Simulation summary

We ran HSE06@PBE on Cd₅S₅SeZn (P3m1, #156) (at 1 GPa) and found that its theoretical Eg^dir is 1.574 eV.

When a sheet of CdI2 (-2% biaxial strain in its plane) is calculated with LDA, the theoretical Eg^dir is 2.614 eV.

We ran r²SCAN+rVV10 on ScZnInO4 (R3m) (-1.6% uniaxial strain along [11-20]) and found that its theoretical Eg^dir is 2.284 eV.

When Cd₂ZnS₃ (cadmium zinc sulfide) (P3m1, #156) is calculated with GW (G0W0@PBE), the theoretical Eg^dir is 1.885 eV.